Computed values

Formula & Case & Theory & Remark & Result \\
\hline
pristine am-Al$_{2}$O$_{3}$ surface & O atom (in C5H7O2; bonded to C, and to Al of the surface; one of 2 alike) of reacted acetylacetone (enol) (split into C5H7O2 (on Al) and H (on O)), coverage 0.90 per nm² & r²SCAN ΔSCF on r²SCAN+rVV10 geometries & not checked against measurements; one small patch, and a learned potential made the glass; other products may be lower & core-level shift (CLS) of O 1s with respect to O bound to C in the free acetylacetone molecule 1.06 eV; initial-state part of the O 1s shift (relative to O bonded to C in gaseous Hacac) 1.74 eV; screening contribution to the O 1s CLS vs. O bonded to C in gas-phase acacH -0.68 eV \\
zinc blende AlP & Nb incorporated on the Al sublattice (Nb$_{\mathrm{Al}}$), with the pure elements as reservoirs & r²SCAN with HSE06 band edges & not checked against measurements & formation energy ΔE$_{f}$ with the Fermi level at the center of the bandgap 2.04 eV; most stable charge state with the Fermi level at midgap 0.00 e \\